| compound | space group | case | method | energy of substitution [eV] |
|---|---|---|---|---|
| titanium mononitride | No. 139 | point defect C_N, (001)-oriented, in-plane biaxial strain of +0.75%, 1 of 16 sites doped | PET-MAD-S 1.6 (machine-learned potential) | 1.6 |